Formula  Space group  Case  Theory  a-axis length [Å]  Cell parameter along the b axis [Å]  Lattice parameter c [Å]  Mean dopant–neighbour distance over the 4 closest atoms [Å]  Volume change per atom [%]
Mg2SeTe  Cm  As substituting for Se (site 2 of 2), 1 in 12  HSE06  14.62  4.419  7.543  2.649  0.246